* clean (0001) facet of Ru, reaction SiH(NMe2)3 → Si(NMe2)3* + H* (SiH(NMe2)3 = tris(dimethylamino)silane) at a full inhibitor layer of (dimethylamino)trimethylsilane (bound by SiMe3(NMe2) → SiC5H14N* + ½ H2; 1.9 per nm²), 1.57 nm² cell, gas at 10 Pa: transition-state theory on rev-vdW-DF2//r2SCAN+rVV10 (remark: not checked against measurements; from a constrained structure, not a true saddle; the inhibitors move aside, over an unknown barrier; the top may be a constrained point on the way into the layer; with estimated vibrations) log10 of net reaction events per site per second at 150 °C, disregarding competing reactions -7.4, log10 of net reaction events per site per second at 250 °C, disregarding competing reactions -6.4, log10 of net reaction events per site per second at 350 °C, disregarding competing reactions -5.7
* amorphous HfO2 with 6.7 OH per nm², reaction C6H6N* + H2 → aniline + H* at a full inhibitor layer of aniline (bound by aniline + OH* → C6H6N* + H2O; 4.2 per nm²), 1.19 nm² cell, gas at 10 Pa: transition-state theory on rev-vdW-DF2//r2SCAN+rVV10 (remark: r2SCAN+rVV10 missed its lab check on layers' densities and losses; a lower path may exist; one patch of a glass that a learned potential made; the loss may only thin the layer) log10 of net reaction events per site per second at 150 °C, disregarding competing reactions -10.1, log10 of net reaction events per site per second at 250 °C, disregarding competing reactions -7.7, log10 of net reaction events per site per second at 350 °C, disregarding competing reactions -6.1, log10 of net reaction events per site per second at 450 °C, disregarding competing reactions -4.9
* amorphous Al2O3 with 7.2 OH/nm², reaction O-H* + Mo(PhEt)2 → O-Mo(PhEt)(PhEt·H)* (Mo(PhEt)2 = bis(ethylbenzene)molybdenum) at a full inhibitor layer of (dimethylamino)trimethylsilane (bound by SiMe3(NMe2) + H* → SiC3H9* + C2H7N; 2.7 per nm²), 1.11 nm² cell, gas at 10 Pa: transition-state theory on optB88-vdW//r2SCAN+rVV10 (remark: not checked against measurements; a spectator ligand has slipped on or left its metal; crowded by its periodic images; one patch of a glass that a learned potential made; the product can fall back, so it assumes a further step that takes 1 s; the slab has a lower form; with estimated vibrations) log10 of net reaction events per site per second at 150 °C, disregarding competing reactions -41.4, log10 of net reaction events per site per second at 250 °C, disregarding competing reactions -36.6, log10 of net reaction events per site per second at 350 °C, disregarding competing reactions -33.3
* clean (110) facet of W, reaction [C2H3O2]* + Ru(tmm)(CO)3 → [C2H3O2]Ru(tmm)(CO)2* + CO (Ru(tmm)(CO)3 = tricarbonyl(trimethylenemethane)ruthenium) at a full inhibitor layer of acetic acid (bound by AcOH → C2H3O2* + ½ H2; 7.4 per nm²), 1.48 nm² cell, gas at 10 Pa: transition-state theory on r2SCAN+rVV10 (remark: not checked against measurements; an unconfirmed saddle; with estimated vibrations) log10 of net reaction events per site per second at 150 °C, disregarding competing reactions -18.0, log10 of net reaction events per site per second at 250 °C, disregarding competing reactions -15.2, log10 of net reaction events per site per second at 350 °C, disregarding competing reactions -13.3